DFT results

## O-deficient, Sc-doped monoclinic Hf<sub>0.5</sub>Zr<sub>0.5</sub>O<sub>2</sub> (P21/c), 6.25% of cation sites holding Sc and 1.56% of O sites empty for charge neutrality, Hf<sub>15</sub>Zr<sub>15</sub>Sc<sub>2</sub>O<sub>63</sub> SQS supercell, one configuration, matched to the polar phase's (111) plane at +3% biaxial strain, own lowest-energy orientation
LDA results
remark: not checked against measurements
mean static relative permittivity at constant strain: 19.5
static ε^S<sub>33</sub> in the film frame, long axis at ~55° and twofold axis at ~55° to the film normal, normal within the obtuse monoclinic angle: 19.3
⟨ε<sub>∞</sub>⟩: 5.23
smallest eigenvalue of the static ε<sub>r</sub> tensor at zero strain change: 16.3
intermediate principal value of the clamped static dielectric tensor: 20.3
largest principal low-frequency dielectric constant, clamped (fixed strain): 22.0

## polar orthorhombic (Pca21) HfO2 with In on 6.25% of the cation sites and Ta on 6.25% of the cation sites, stress-free, one quasi-random Hf28In2Ta2O64 cell
HSE06 results
mean static relative permittivity at constant strain: 21.3
ε<sub>a</sub> at fixed strain (static, long axis): 18.7
static dielectric tensor component ε<sub>22</sub> at constant strain: 23.3
ε<sub>cc</sub>(0) at fixed strain, c being the polar axis: 22.0